DFT results

Heusler HfNi2Al in Fm-3m, No. 225
functional: HSE06 hybrid DFT
density of states within about 0.4 eV of the Fermi level: 0.495 states/eV per atom

Co4CuNi3P4 in I-42m, No. 121
functional: DFT (PBEsol)
formation energy: -0.49 eV/atom

BaSb2P in C2/m, No. 12
functional: N12-SX
calculated widest gap near the Fermi level: 0.252 eV
calculated gap between filled and empty levels: 0.252 eV

HgZn5S3Se3 in Pm, Cl substituting for S (next to 2 Hg and 2 Zn), 1 in 6
functional: PET-MAD-S 1.6 (machine-learned potential)
substitution energy: 0.16 eV